{"formula": "4H-SiC", "sg": "P6₃mc", "case": "S_C-Hᵢ complex", "xc": "DFT-HSE06", "remark": "S_C–H_i(+3) is lower with its parts further apart", "transition level above valence band (+3/+1) [eV]": 0.54, "transition level below conduction band (+3/+1) [eV]": 2.60}
{"formula": "Sr₆Si₂O(001) slab", "sg": "P2₁/c", "case": "terminated by half a layer of O over 2 Sr", "xc": "DFT-r2SCAN", "surface energy [J/m²]": 0.63}